DFT results

With DFT-PBEsol, we obtain for the (0001) surface of Cu₂HfP₂ (copper hafnium phosphide) (space group P-3m1) (6.1 Å slab) a density of states within about 0.2 eV of the Fermi level of 0.196 states/eV per atom.

With DFT-PBE, we obtain for a (001) film of Co (about 14 Å thick, with Ni for the outermost Co) a density of states within about 0.2 eV of the Fermi level of 1.212 states/eV per atom, a spin polarisation near the Fermi level of -75.50 % and a largest spin moment on one atom of 1.651 μB.

Calculations on the bcc elemental iron(111) surface (space group Im-3m) (8.9 Å slab) with DFT-PBEsol (remark: doubtful) yield a density of states within about 0.2 eV of the Fermi level of 1.193 states/eV per atom.

With DFT (r2SCAN), we obtain for the SnSeTe(11-20) surface (space group P3m1) (4.1 Å slab) a density of states within about 0.2 eV of the Fermi level of 0.625 states/eV per atom.

With DFT-PBE, we obtain for the tetragonal molybdenum(IV) oxide(100) surface (7.0 Å slab) (remark: doubtful) a density of states within about 0.2 eV of the Fermi level of 0.846 states/eV per atom and a largest spin moment on one atom of 1.169 μB.

Calculations on the (001) surface of CoPtAl₂ intermetallic (space group P2₁) (4.7 Å slab) with DFT-PBEsol yield a density of states within about 0.2 eV of the Fermi level of 0.772 states/eV per atom, a spin polarisation near the Fermi level of -25.86 % and a largest spin moment on one atom of 0.827 μB.

Calculations on PtPd₂Ni₃Si₃ (platinum palladium nickel silicide) (space group Amm2) with DFT-PBEsol yield a density of states within about 0.2 eV of the Fermi level of 0.244 states/eV per atom, a shear modulus (Hill average) of 69.81 GPa and a Young's modulus (Hill average) of 189.4 GPa.

Calculations on BeTiCTe (space group R3m) with DFT-PBE yield a density of states within about 0.2 eV of the Fermi level of 0.643 states/eV per atom and a mean Fermi velocity of 3.399 10⁵ m/s.

With DFT-PBEsol, we obtain for the (11-20) surface of MoRu intermetallic (space group P-6m2) (5.5 Å slab) a density of states within about 0.2 eV of the Fermi level of 1.157 states/eV per atom.

Calculations on the (110) surface of HfTaSi (hafnium tantalum silicide) (space group Fmmm) (8.9 Å slab) with DFT-PBE yield a density of states within about 0.2 eV of the Fermi level of 0.771 states/eV per atom.

With WC, we obtain for the Nb₅Se₂S₂(001) surface (space group C2/m) (20.8 Å slab) a density of states within about 0.2 eV of the Fermi level of 0.567 states/eV per atom.

With DFT-PBEsol, we obtain for the (10-10) surface of CsTaTe₃ (cesium tantalum telluride) (space group P6₃/mmc) (6.9 Å slab) a density of states within about 0.2 eV of the Fermi level of 0.374 states/eV per atom.

Calculations on a film, in (110) orientation, of lithium aluminide (LiAl) (t ≈ 11 Å, outermost Li atoms replaced with Cd) with DFT-PBE (remark: doubtful) yield a density of states within about 0.2 eV of the Fermi level of 0.331 states/eV per atom.

With r2SCAN+rVV10, we obtain for a film, in (10-10) orientation, of lanthanum metal (La) (t ≈ 10 Å, outermost La atoms replaced with Y) a density of states within about 0.2 eV of the Fermi level of 1.773 states/eV per atom.

Calculations on the (010) surface of molybdenum diphosphide (MoP₂) (space group Cmc2₁) (11.1 Å slab) with DFT-PBEsol yield a density of states within about 0.2 eV of the Fermi level of 0.261 states/eV per atom.

Calculations on the (100) surface of Hf4AgCu (space group C2/m) (17.0 Å film) with DFT-PBEsol yield a density of states within about 0.2 eV of the Fermi level of 1.161 states/eV per atom.